{"formula": "GaInO₄Zn", "sg": "P2/m", "case": "defect pair of a missing In atom and interstitial H, Ga and Zn ordered in rows, charge -2, on the In site with 6 O at 2.15 to 2.21 Å, atom: In with 6 O at 2.06 to 2.32 Å, 3.2 Å from the defect", "xc": "r²SCAN ΔSCF", "remark": "such values missed their lab check, which had only other elements", "In 3d XPS chemical shift vs. the equivalent site in the defect-free crystal [eV]": -0.96, "In 3d XPS chemical shift vs. the mean of all indium sites in the defect-free crystal [eV]": -0.99, "initial-state contribution to the In 3d core-level shift relative to the same site in the perfect crystal [eV]": -0.97, "final-state relaxation contribution to the In 3d BE shift from the perfect-lattice value at the same site [eV]": 0.01}